Y$_{2}$Rh$_{2}$CuSi$_{3}$ (space group Amm2, #38) | r²SCAN | unscreened Drude plasma energy 3.91 eV | minimum unscreened ħω_p over polarizations 3.35 eV | lowest plasmon energy 16.96 eV | negative of the ratio of the real to the imaginary part of the permittivity at 633 nm 0.18 | solar absorptivity of the opaque material 45 % | VLT (10 nm film) 36 %
Ni$_{7}$AlP$_{2}$ (space group I4/mmm, #139) | r²SCAN | unscreened Drude plasma energy 4.10 eV | minimum unscreened ħω_p over polarizations 3.84 eV | lowest plasmon energy 20.99 eV | negative of the ratio of the real to the imaginary part of the permittivity at 633 nm 0.38 | solar absorptivity of the opaque material 38 % | VLT (10 nm film) 26 %